First-principles data

r2SCAN+rVV10 predicts that the etch step (*Si)3Si• + Cl2(g) → (*Si)3SiCl + Cl(g) (the dangling bond taking Cl from Cl2) on Si(111), with one H on each top Si atom (1.15 nm² cell) (remark: this method missed its lab check on barriers; no saddle was found; semilocal DFT tends to lower or remove radicals' barriers; the barrier from the intact adsorbed state is unknown) has a ΔE‡ relative to the initial state of the path of 0.00 eV.
ωB97M-V//r2SCAN+rVV10 predicts that the reaction O-H* + O-SiMe2(NMe2)* → (O)2SiMe2* + HNMe2 (later ligand exchange; following O-H* + SiMe2(NMe2)2 → O-SiMe2(NMe2)* + HNMe2; the grafted Si is bonded to one O of the surface) on amorphous SiO₂ surface with an OH density of 4.1 nm⁻² (1.45 nm² cell) (remark: r2SCAN+rVV10 missed its lab check on barriers; a lower path may exist; one patch of a glass that a learned potential made) has an activation energy Ea of 0.81 eV and an activation energy of the reverse reaction starting from the adsorbed products of 0.99 eV.